First-principles data

Ta₂Nb₃Mo₂(101̄4) (R3̄m) / r2SCAN meta-GGA / work function Φ 4.0 eV
Ta5Re3 (P4/mmm), (103) surface / r2SCAN meta-GGA / work function Φ 4.5 eV
SrPtZn(210) (Pnma) / DFT-LDA / work function Φ 3.2 eV
MnP-type NiSi(001), no spin / DFT (PBEsol) / work function Φ 4.5 eV [experiment: NiSi (Pnma): work function = 4.84 eV]
Ni₃PtAl₄(103) (P4/mmm), no spin / r2SCAN meta-GGA / work function Φ 4.6 eV
YPt₇Al₂(112) (I4/mmm) / r²SCAN+rVV10 / work function Φ 4.7 eV
BaAgGa₆(110) (P4/mmm) / r2SCAN meta-GGA / work function Φ 3.6 eV
ZrMo₇(112) (P4/mmm) / DFT (PBEsol) / work function Φ 4.5 eV
Sm₃NiSi₂(201) (Pnma) / r2SCAN meta-GGA / work function Φ 3.3 eV
PbSi₃(111) (P4̄m2) / r2SCAN meta-GGA / work function Φ 3.9 eV
YFe₅B₂(103) (Immm) / r2SCAN meta-GGA / work function Φ 4.3 eV
Sn₅SbTe₄(110) (I4/mmm) / r2SCAN meta-GGA / work function Φ 4.3 eV
TiIrBe₂(100) (Fm3̄m) / r2SCAN meta-GGA / work function Φ 4.5 eV
Sc₅SiSe₄(310) (I4/m) / r2SCAN meta-GGA / work function Φ 3.2 eV
HfTaAs (Pnma), (001) surface / r2SCAN meta-GGA / work function Φ 4.2 eV
Ti2Re (P-3m1), (0001) surface / r2SCAN meta-GGA / work function Φ 3.6 eV
MnGaGe(111) (P4/nmm) / r2SCAN meta-GGA / work function Φ 4.3 eV
Ta4BeAl (P4/mcc), (332) surface / r2SCAN meta-GGA / work function Φ 4.4 eV
CaScBi(001) (I4/mmm) / r2SCAN meta-GGA / work function Φ 2.0 eV
ZrPt₈(301) (I4/mmm) / r2SCAN meta-GGA / work function Φ 5.2 eV
PtAu(101) (P4/mmm) / r2SCAN meta-GGA / work function Φ 5.5 eV
Sc₃P₂Te(0001) (P6₃/mmc) / r2SCAN meta-GGA / work function Φ 4.8 eV
LaTi₂N₂(103) (Immm) / r2SCAN meta-GGA / work function Φ 2.8 eV
Sc2AlSi2 (P4/mbm), (210) surface / r2SCAN meta-GGA / work function Φ 4.4 eV